Computed values

Formula & Case & Method & Remark & E(-/0) - E_VBM [eV] & E_CBM - E(-/0) [eV] \\
\hline
w-AlN & molybdenum on the aluminum site (Mo_Al), total spin moment of 3 μB in the 0 charge state and 4 μB in the -1 charge state, with a metastable structure in the 0 charge state & HISS & this method missed its lab check & 4.75 & 1.87 \\